DFT results

monoclinic ZrPtSe$_2$Te$_2$ in Pm, 2D form, 2 layers; LDA; DOS within ~0.2 eV of E$_F$ 0.189 states/eV per atom
GaAl5 in C2/m; PBEsol; DOS within ~0.2 eV of E$_F$ 0.405 states/eV per atom
KAlMo2O8 in P-3m1, (10-10) surface, 9.7 Å film; HSE06@PBE; IP 7.55 eV
AlBN2 in Pmc21, (010) surface, 15.0 Å film; PET-OMAD-S+D3(BJ) (machine-learned potential); surface energy γ 3.25 J m⁻²
cubic Pt(110) surface in Fm-3m, 20.8 Å film; r2SCAN+rVV10 (remark: doubtful: it includes the strain energy of another functional's geometry); surface energy γ 2.54 J m⁻²; vs lab value: Pt (Fm-3m): mean surface energy = 2.28 J/m² (solid at melting point)
hexagonal BaFe$_2$Al$_9$ in P6/mmm, neutral Al vacancy (V$_{\mathrm{Al}}$) (10-fold site), 24-atom cell; PBE; DOS within ~0.4 eV of E$_F$ 0.540 states/eV per atom
FeB-type YPt in Pnma; PBEsol; a 6.906 Å; length of lattice vector b 4.495 Å; unit cell dimension c 5.503 Å; crystallographic density D$_x$ 11.04 g/cm³; ⟨d$_{NN}$⟩ 2.851 Å; minimum atomic pair distance r$_{min}$ 2.851 Å
rhombohedral KYS$_2$(11-20) surface in R-3m, 6.1 Å film; PBE; IP 4.28 eV
trigonal TiNbC in P3m1; PBE; formation energy from the elements -0.59 eV per atom
fcc Ba(111) surface, 14.3 Å film; MS2 (remark: doubtful); DOS within ~0.2 eV of E$_F$ 1.972 states/eV per atom
monoclinic SnSi$_5$Ge$_6$ in Cm; PBE; atomic volume 23.3 Å^3/atom
tetragonal CaBiS$_2$F in P4/nmm, 2D form, 2 layers; HSE06@PBE (remark: doubtful: the k-points may have missed a band edge, or a crossing of bands); calculated lowest direct band-gap energy E$_{dir}$ 0.906 eV
rhombohedral PbZnSeTe in R3m, 2D form, 1 layer; LDA (remark: doubtful); CBM depth below vacuum 4.61 eV
rhombohedral Al$_5$P$_4$As in R3m, substitutional Ge impurity at the Al site (Ge$_{\mathrm{Al}}$) (site 2 of 5), 6.67% Ge; PBEsol (remark: doubtful); cell spin magnetic moment 0.062 μ_B; maximum local spin moment 0.009 μ_B
W2ReS5Se, sheet; PBEsol (remark: doubtful); WF 4.07 eV
orthorhombic PbI$_2$ in Cmce; rev-vdW-DF2; conduction-band effective mass 0.32 mₑ
MoGe in P213; PBE; DOS within ~0.2 eV of E$_F$ 0.759 states/eV per atom
HfGeO4 in Cmmm, Al substituting for Ge, 1 in 4; PET-OMat-S (machine-learned potential); substitution energy E$_{sub}$ -1.78 eV
trigonal PbGeCSi in P3m1; PBEsol; a 3.795 Å; unit cell dimension c 6.306 Å
α-WSi$_2$, substitutional Ta impurity at the W site (Ta$_{\mathrm{W}}$), under -3.6% of biaxial strain in the (001) plane, 1 in 9; WC (remark: doubtful: it includes the strain energy of another functional's geometry); substitution energy E$_{sub}$ -0.07 eV
WMoO4 in Cmmm, (010) surface, 3.5 Å film; r2SCAN; DOS within ~0.2 eV of E$_F$ 0.772 states/eV per atom
tetragonal TaRuNiAl(110) surface in P4mm, 8.6 Å film; PBE; DOS within ~0.2 eV of E$_F$ 0.757 states/eV per atom
tetragonal GeCSi$_6$O$_{16}$ in P-4; PBEsol; atomic volume 13.4 Å^3/atom
trigonal GaAlSb$_2$ in P3m1, neutral He interstitial defect (He$_{\mathrm{i}}$), 36-atom cell; B3LYP; calculated maximum bandgap in the neighbourhood of the Fermi energy 1.363 eV; calculated E$_{LUMO}$ − E$_{HOMO}$ 1.363 eV